Computed values

We ran r2SCAN+rVV10 shifted to the HSE06 gap on tetragonal Cs₂PbBr₂Cl₄ (space group #139) and found that its refractive index at 589 nm (across c) is 2.11 and its refractive index at 589 nm (along c) is 2.22. We ran r²SCAN on KNa2RhH6 (space group P-3m1) and found that its mean Bader charge (K) is 0.83 e, its mean Bader charge (Na) is 0.85 e, its mean Bader charge (Rh) is 0.06 e and its mean Bader charge (H) is -0.43 e.